Computed values

Crystal & Case & Method & Remark & Result \\
\hline
amorphous SiO$_{2}$ with 4.1 Si-CH$_{3}$ groups/nm² & reaction C-H* + RuO4 → C-(RuO4·H)*, 1.45 nm² surface unit cell & r2SCAN+rVV10 & this method missed its lab check on barriers; a lower, reacted state exists; may include the release of crowding strain; one patch of a glass that a learned potential made; the slab may have a lower form & activation barrier from the adsorbed state 1.38 eV \\
otherwise clean Si(001)-2×1 with rebonded SB steps & reaction Cl* + H* → HCl(g) (recombinative desorption) at two neighbouring rebonded atoms at a step's foot (Si-Cl and Si-H), 4.73 nm² cell & RPBE//r2SCAN+rVV10 & r2SCAN+rVV10 missed its lab check on barriers; a structure isn't fully relaxed; no saddle was found; other bonds change too; the steps were kept buckled, though a level form with spins is lower in some methods & activation barrier 2.52 eV \\